Calculated properties

β-ZrF4(100) with one ZrF4 adunit, ligand transfer F* + HBr → Br* + HF, which hands Br to the added Zr atom (originally bonded to 6 F), 1.54 nm² cell / rev-vdW-DF2//r2SCAN+rVV10 (remark: r2SCAN+rVV10 missed its lab check on barriers) / activation energy from the adsorbed state: 0.37 eV / transition-state energy relative to the separated reactants: -0.03 eV / energy barrier of the back reaction from the adsorbed products: 0.13 eV
hydroxylated α-cristobalite SiO2(101) (single silanols, 4.9 OH/nm²), O atom (in CH3AlClO3; bonded to O and C; accepting an H bond from O) of the adsorbed product of the step O-AlMeCl* + O3 → O-AlCl(CH2-OOOH)* (earlier: AlMe2Cl monomer binds at O-H and loses Me as CH4), coverage 0.61 per nm² / HSE06 ΔSCF on r2SCAN+rVV10 geometries (remark: its lab check passed, but had no case like this; the product may have lower forms) / EB(O 1s) (adsorbate-free surface E_vac = 0, calibrated to one experimental line): 539.98 eV / O 1s chemical shift referenced to the substrate's own O 1s line: 2.03 eV
monoclinic HfO2(-111) fluorinated to 18.3 F atoms/nm², intact adsorbed Hf(NEtMe)4, coverage 0.76 per nm² / r2SCAN on r2SCAN+rVV10 geometries (remark: the surface is metastable, as it has a lower form; a bond of the surface opens) / vacuum level with the adsorbate relative to that of the adsorbate-free surface: -1.64 eV
In-Ga-Zn oxide (amorphous, 2:1:3 metal atomic ratio), O atom (bonded to 1 In, 1 Ga and 1 Zn; 3.33 Å from the defect) at an O vacancy holding one H (charge +1; as H on metal; the missing O was bonded to 2 In and 2 Zn; nearest metals Zn at 2.0 Å, In at 2.1 Å, In at 2.4 Å, Zn at 2.5 Å and Zn at 3.5 Å) / r2SCAN (remark: such values missed their lab check; a learned potential made the glass) / C_Q(¹⁷O): 3.11 MHz / EFG asymmetry parameter η: 0.49